We ran DFT-PBEsol on the (11-20) surface of Si2GeSn (space group P3m1) (4.1 Å film, hydrogen-capped) and found that its surface formation energy with respect to the bulk and H₂ molecules is 0.221 J m-2. When a neutral Ge vacancy (site 3 of 5) in SiGe5N8 (space group Cc) (28-atom cell, from the pure elements) is calculated with DFT-PBEsol, the E_form is 9.45 eV.